Q: What does r²SCAN give for an O atom (bonded to 2 In, 1 Ga and 1 Zn; 3.89 Å from the defect) at interstitial H (charge -1; as a hydroxyl; nearest metals Ga at 2.3 Å, In at 2.4 Å, Ga at 2.4 Å, Ga at 2.6 Å and In at 3.0 Å) in InGaZnO₄ in the amorphous phase (remark: not checked against measurements; a learned potential made the glass; metals trap two of the electrons, and in HSE06 such forms are almost never as stable as charge +1; includes a lasting rearrangement of the glass; without the cell's charged background, about 0.2 eV higher per unit of positive charge; with the core hole its sign may differ)?
A: The initial-state chemical shift of the O 1s binding energy from its mean in the defect-free film is 0.78 eV and the O 1s BE shift (initial state only, same atom, defective minus pristine) is 0.16 eV.